Calculated properties

La2PtBr2 (R-3m) by r²SCAN+rVV10 -> nearest-neighbour La–Pt distance 2.96 Å, nearest-neighbour La–Br distance 3.12 Å
AlPt₂Si (P4mm) by r2SCAN -> nearest-neighbour Pt–Al distance 2.45 Å, nearest-neighbour Pt–Si distance 2.51 Å
NiCo₂ (Cmcm) by r2SCAN -> dNN(Co–Co) 2.43 Å, dNN(Ni–Ni) 2.43 Å
CrFe3Ni6 (P21/m) by r2SCAN -> nearest-neighbour Fe–Ni distance 2.46 Å, dNN(Ni–Ni) 2.47 Å, nearest-neighbour Cr–Ni distance 2.48 Å
NiRb₄As₂ (R3̄m) by r²SCAN+rVV10 -> nearest-neighbour Ni–As distance 2.21 Å, nearest-neighbour Rb–Ni distance 3.51 Å, nearest-neighbour Rb–As distance 3.52 Å
Ta3WRu2 (Imma) by r2SCAN -> nearest-neighbour Ta–Ru distance 2.73 Å, nearest-neighbour Ta–W distance 2.73 Å
Ba2Au4SnGe3 (P-4m2) by r2SCAN -> nearest-neighbour Au–Ge distance 2.62 Å, nearest-neighbour Au–Sn distance 2.77 Å, nearest-neighbour Ba–Au distance 3.51 Å
AuIrNb₆ (Pm3̄) by r2SCAN -> dNN(Nb–Nb) 2.54 Å, nearest-neighbour Nb–Ir distance 2.88 Å, nearest-neighbour Nb–Au distance 2.91 Å